Computed values

Calculations on an O atom (bonded to 2 In and 1 Ga at 1.93 to 2.18 Å) in amorphous-phase InGaZnO$_{4}$ (melt-quench model no. 7, without defects) with HSE06 on r2SCAN geometries (remark: such values missed their lab check; a learned potential made the glass) yield a nuclear quadrupole coupling constant C_Q of ¹⁷O of 4.45 MHz.
Calculations on an O atom (bonded to 1 In, 1 Ga and 1 Zn; 2.25 Å from the defect) at an O vacancy holding two H (charge +2; as one H on metal and a hydroxyl; the missing O was bonded to 1 Ga and 3 Zn; nearest metals Ga at 1.8 Å, Zn at 2.1 Å, Zn at 2.3 Å, Zn at 2.8 Å and Zn at 3.3 Å) in amorphous In-Ga-Zn oxide (In:Ga:Zn = 1:3:6) with LAK on r2SCAN geometries (remark: such values missed their lab check; a learned potential made the glass; the structure isn't a minimum in HSE06) yield a nuclear quadrupole coupling constant C_Q of ¹⁷O of 3.51 MHz.
With HSE06 on r2SCAN geometries, we obtain for an O atom (bonded to 1 In, 1 Ga and 1 Zn; to 2 In, 1 Ga and 1 Zn without the defect; 2.98 Å from the defect) at an O vacancy (charge 0; the missing O was bonded to 1 In, 1 Ga and 1 Zn; nearest metals Ga at 1.4 Å, Zn at 2.0 Å, In at 2.0 Å, In at 3.3 Å and Zn at 3.4 Å) in amorphous In-Ga-Zn-O (In:Ga:Zn = 2:3:1) (remark: such values missed their lab check; a learned potential made the glass) a nuclear quadrupole coupling constant C_Q of ¹⁷O of 4.89 MHz.
Calculations on an O atom (bonded to 3 In and 1 Zn; 3.39 Å from the defect) at interstitial H (charge +1; as a hydroxyl; nearest metals In at 2.4 Å, In at 2.8 Å, In at 2.8 Å, In at 2.9 Å and Ga at 3.0 Å) in amorphous In-Ga-Zn-O (In:Ga:Zn = 4:1:1) with DFT (r2SCAN) (remark: such values missed their lab check; a learned potential made the glass) yield a nuclear quadrupole coupling constant C_Q of ¹⁷O of -2.32 MHz and an electric-field-gradient (EFG) asymmetry η of 0.81.
Calculations on an O atom (bonded to 2 In and 2 Zn; 3.44 Å from the defect) at interstitial H (charge +1; as a hydroxyl; nearest metals In at 2.5 Å, In at 2.7 Å, In at 2.7 Å, In at 2.7 Å and Zn at 2.7 Å) in amorphous In-Ga-Zn oxide (In:Ga:Zn = 2:2:1) with LAK on r2SCAN geometries (remark: such values missed their lab check; a learned potential made the glass; includes a lasting rearrangement of the glass; the sign means little, as η is near 1) yield a nuclear quadrupole coupling constant C_Q of ¹⁷O of -1.81 MHz.
Calculations on an O atom (bonded to 2 In and 2 Zn; 2.44 Å from the defect) at an O vacancy holding one H (charge +1; as H on metal; the missing O was bonded to 2 In and 2 Zn; nearest metals In at 1.9 Å, Zn at 1.9 Å, In at 2.4 Å, Zn at 2.4 Å and Zn at 3.7 Å) in amorphous In-Ga-Zn-O (In:Ga:Zn = 2:1:3) with DFT (r2SCAN) (remark: such values missed their lab check; a learned potential made the glass) yield a nuclear quadrupole coupling constant C_Q of ¹⁷O of 2.44 MHz and an electric-field-gradient (EFG) asymmetry η of 0.46.
With DFT (r2SCAN), we obtain for an O atom (bonded to 3 In; 2.93 Å from the defect) at an O vacancy holding one H (charge +1; as H on metal; the missing O was bonded to 1 In and 3 Zn; nearest metals Zn at 2.0 Å, Zn at 2.1 Å, Zn at 2.4 Å, In at 2.5 Å and In at 3.0 Å) in amorphous In-Ga-Zn-O (In:Ga:Zn = 3:1:1) (remark: such values missed their lab check; a learned potential made the glass) a nuclear quadrupole coupling constant C_Q of ¹⁷O of 4.72 MHz and an electric-field-gradient (EFG) asymmetry η of 0.46.
With LAK on r2SCAN geometries, we obtain for an O atom (bonded to 1 In and 3 Zn at 1.99 to 2.25 Å) in amorphous In-Zn oxide (In:Zn = 1:3) (defect-free, quenched sample 3) (remark: such values missed their lab check; a learned potential made the glass) a nuclear quadrupole coupling constant C_Q of ¹⁷O of 1.64 MHz.